Q: What does GGA-PBEsol give for layered hexagonal GaN doped with 8.33 cat% Sb, held flat (fully relaxed, single Ga$_{44}$Sb$_{4}$N$_{48}$ SQS) (remark: not checked against measurements)?
A: The relative energy with respect to the wurtzite phase is 447.0 meV per formula unit.

Task: estimate the r2SCAN+rVV10 result for zb-GaN:Zn,Ti with Zn on 25% and Ti on 25% of cation sites (fully relaxed, single Ga$_{24}$Zn$_{12}$Ti$_{12}$N$_{48}$ SQS) (remark: not checked against measurements).
Answer: relative energy with respect to the wurtzite phase 22.7 meV per formula unit

Task: estimate the r2SCAN+rVV10 result for NaCl-type Ga$_{0.75}$Sc$_{0.25}$N with Gd substituting 16.7% of the cations (fully relaxed, single Ga$_{28}$Sc$_{12}$Gd$_{8}$N$_{48}$ SQS) (remark: this method missed its lab check).
Answer: relative energy with respect to the wurtzite phase 303.6 meV per formula unit

Task: estimate the GGA-PBEsol result for cubic zinc-blende AlN with Hf substituted on 6.25% of the cation sites and 2.08% of the cation sites left vacant for charge compensation (fully relaxed, single Al$_{44}$Hf$_{3}$N$_{48}$ SQS) (remark: not checked against measurements).
Answer: relative energy with respect to the wurtzite phase 58.3 meV per formula unit

Task: estimate the LDA result for cubic zinc-blende Al$_{0.67}$Sc$_{0.33}$N with 8.33% of the cations substituted by Lu (fully relaxed, single Al$_{28}$Sc$_{16}$Lu$_{4}$N$_{48}$ SQS) (remark: not checked against measurements).
Answer: relative energy with respect to the wurtzite phase 131.2 meV per formula unit

Q: What does r2SCAN+rVV10 give for cubic zinc-blende Al$_{0.67}$Sc$_{0.33}$N with 16.7% of the cations substituted by Y (fully relaxed, single Al$_{24}$Sc$_{16}$Y$_{8}$N$_{48}$ SQS) (remark: not checked against measurements)?
A: The relative energy with respect to the wurtzite phase is 157.0 meV per formula unit.

Task: estimate the GGA-PBEsol result for zb-AlN:Mg,Ta with Mg on 16.7% and Ta on 8.33% of cation sites (fully relaxed, single Al$_{36}$Mg$_{8}$Ta$_{4}$N$_{48}$ SQS) (remark: not checked against measurements).
Answer: relative energy with respect to the wurtzite phase 112.0 meV per formula unit

Task: estimate the r2SCAN+rVV10 result for zinc blende Al0.67Sc0.33N with Gd on 2.08% of the cation sites (stress-free, one quasi-random Al31Sc16GdN48 cell) (remark: not checked against measurements).
Answer: relative energy with respect to the wurtzite phase 111.8 meV per formula unit

Task: estimate the LDA result for layered hexagonal Al$_{0.75}$Sc$_{0.25}$N with Zr donors on 6.25% of the cation sublattice and compensating metal-site vacancies on 2.08% of it, flat layers imposed (fully relaxed, single Al$_{32}$Sc$_{12}$Zr$_{3}$N$_{48}$ SQS) (remark: not checked against measurements).
Answer: relative energy with respect to the wurtzite phase 44.6 meV per formula unit

Q: What does HSE06 on r2SCAN+rVV10 geometries give for rock salt AlN with Gd on 8.33% of the cation sites (stress-free, one quasi-random Al44Gd4N48 cell) (remark: the same calculation in r2SCAN+rVV10 missed its lab check)?
A: The relative energy with respect to the wurtzite phase is 373.6 meV per formula unit.

Q: What does GGA-PBEsol give for cubic zinc-blende AlN with 4.17% of the cations substituted by Y (fully relaxed, single Al$_{46}$Y$_{2}$N$_{48}$ SQS) (remark: not checked against measurements)?
A: The relative energy with respect to the wurtzite phase is 51.9 meV per formula unit.

Task: estimate the r²SCAN result for cubic zinc-blende GaN with 16.7% of the cations substituted by Nd (fully relaxed, single Ga$_{40}$Nd$_{8}$N$_{48}$ SQS) (remark: not checked against measurements).
Answer: relative energy with respect to the wurtzite phase 43.2 meV per formula unit

Task: estimate the HSE06 on r2SCAN+rVV10 geometries result for AlN:B (layered hexagonal, planarity enforced, 25% of cation sites, adjacent (0001) planes filled sequentially) (supercell of Al$_{36}$B$_{12}$N$_{48}$, σ$_{ij}$ = 0 for all components) (remark: not checked against measurements).
Answer: relative energy with respect to the wurtzite phase 561.9 meV per formula unit

Q: What does r²SCAN give for layered hexagonal AlN doped with 33.3 cat% Ga, held flat (fully relaxed, single Al$_{32}$Ga$_{16}$N$_{48}$ SQS) (remark: not checked against measurements)?
A: The relative energy with respect to the wurtzite phase is 357.4 meV per formula unit.

Q: What does GGA-PBEsol give for NaCl-type ZnO with Sr substituting 4.17% of the cations (fully relaxed, single Zn$_{46}$Sr$_{2}$O$_{48}$ SQS) (remark: the same calculation in r2SCAN+rVV10 missed its lab check)?
A: The relative energy with respect to the wurtzite phase is 223.1 meV per formula unit.

Task: estimate the LDA result for cubic zinc-blende Al$_{0.75}$Sc$_{0.25}$N with 25% of the cations substituted by Ga (fully relaxed, single Al$_{24}$Sc$_{12}$Ga$_{12}$N$_{48}$ SQS) (remark: not checked against measurements).
Answer: relative energy with respect to the wurtzite phase 78.8 meV per formula unit

Q: What does GGA-PBEsol give for cubic (B1) GaN with 2.08% cation-site Be and 2.08% anion-site O substitution (fully relaxed, single Ga$_{47}$BeN$_{47}$O SQS) (remark: the same calculation in r2SCAN+rVV10 missed its lab check)?
A: The relative energy with respect to the wurtzite phase is 846.0 meV per formula unit.

Q: What does GGA-PBEsol give for layered hexagonal Al$_{0.83}$Sc$_{0.17}$N doped with 2.08 cat% La, held flat (fully relaxed, single Al$_{39}$Sc$_{8}$LaN$_{48}$ SQS) (remark: not checked against measurements)?
A: The relative energy with respect to the wurtzite phase is 128.7 meV per formula unit.

Task: estimate the r²SCAN result for rock salt-type AlN:Zn,Si (25% Zn, 25% Si, relative to all cations) (fully relaxed, single Al$_{24}$Zn$_{12}$Si$_{12}$N$_{48}$ SQS) (remark: the same calculation in r2SCAN+rVV10 missed its lab check).
Answer: relative energy with respect to the wurtzite phase 612.1 meV per formula unit

Task: estimate the r²SCAN result for rock salt-type AlN:Sr,Sn (4.17% Sr, 4.17% Sn, relative to all cations) (fully relaxed, single Al$_{44}$Sr$_{2}$Sn$_{2}$N$_{48}$ SQS) (remark: the same calculation in r2SCAN+rVV10 missed its lab check).
Answer: relative energy with respect to the wurtzite phase 445.9 meV per formula unit

Q: What does LDA give for layered hexagonal (held flat) ZnO with uncompensated vacancies on 4.17% of the O sites (stress-free, Zn48O46 cell) (remark: not checked against measurements)?
A: The relative energy with respect to the wurtzite phase is 133.5 meV per formula unit.

Q: What does GGA-PBEsol give for layered hexagonal (held flat) GaN with Li on 8.33% of the cation sites and Nb on 8.33% of the cation sites (stress-free, one quasi-random Ga40Li4Nb4N48 cell) (remark: not checked against measurements)?
A: The relative energy with respect to the wurtzite phase is 247.5 meV per formula unit.

Q: What does HSE06 on r2SCAN+rVV10 geometries give for zb-AlN:Mg,Si with Mg on 8.33% and Si on 8.33% of cation sites (fully relaxed, single Al$_{40}$Mg$_{4}$Si$_{4}$N$_{48}$ SQS) (remark: not checked against measurements)?
A: The relative energy with respect to the wurtzite phase is 27.2 meV per formula unit.

Task: estimate the LDA result for cubic zinc-blende Al$_{0.75}$Sc$_{0.25}$N with Si substituted on 6.25% of the cation sites and 2.08% of the cation sites left vacant for charge compensation (fully relaxed, single Al$_{32}$Sc$_{12}$Si$_{3}$N$_{48}$ SQS) (remark: not checked against measurements).
Answer: relative energy with respect to the wurtzite phase 89.9 meV per formula unit